1. Hf4ScN5 [I4/m, #87]: r2SCAN meta-GGA modulus of elasticity in shear 179 GPa, tensile modulus 439 GPa
2. Pb16AuZr15O48 [P1]: r2SCAN meta-GGA modulus of elasticity in shear 53 GPa, tensile modulus 133 GPa
3. RuIn3Al8Sb12 [P1]: r²SCAN+rVV10 modulus of elasticity in shear 25 GPa, tensile modulus 65 GPa
4. Nd2BeSb4 [P-4m2]: r²SCAN+rVV10 modulus of elasticity in shear 39 GPa, tensile modulus 99 GPa